interstitial O in non-crystalline In2O3, at a site where it rests at charge 0 as a peroxide ion, with O bonded to In at 2.13 Å, and O bonded to In at 2.11 Å, In at 2.17 Å
functional: DFT (r2SCAN)
remark: a learned potential made the glass; not checked against measurements, and a related check on crystals missed; a single hole may be bound too weakly; one site in one model; includes a lasting rearrangement of the glass
acceptor level (0/−) below Ec: 0.33 eV
double acceptor level (−/2−) below Ec: 0.72 eV
acceptor level (0/−) above Ev: 0.73 eV
double acceptor level (−/2−) above Ev: 0.33 eV

α-cristobalite SiO2(101) with a single-silanol density of 4.9 nm⁻², band of the symmetric N-C stretch of CH3 bonded to N (mixed with the rock of CH3 bonded to N; one mode per cell) at the reacting site after the step O-H* + Mo(NtBu)2(NMe2)2 → O-Mo(NtBu)2(NMe2)* + HNMe2, 1.6 nm² supercell
functional: DFT-PBEsol
remark: not checked against measurements; the product may have lower forms; rough, from few k-points
IR intensity per cell summed over both in-plane directions: 100 km/mol

an isolated pair of neutral S and Ni atoms, lowest electronic state found, relative to the separate atoms
functional: scalar-relativistic ωB97M-V
remark: not checked against measurements
interaction energy at a separation of 1.1 Å: 32.85 eV
interaction energy at a separation of 1.2 Å: 19.37 eV
interaction energy at a separation of 1.3 Å: 10.65 eV
interaction energy at a separation of 1.4 Å: 4.954 eV
interaction energy at a separation of 1.5 Å: 1.297 eV
interaction energy at a separation of 1.6 Å: -0.968 eV

the gas-phase dissociative electron attachment e⁻ + AgCl(NH3) → Ag(NH3)⁻ (as loosely held pieces) + Cl
functional: B2GP-PLYP-D3(BJ)//ωB97X-D3(BJ)
remark: not checked against measurements
thermodynamic threshold (T = 0 K): 3.02 eV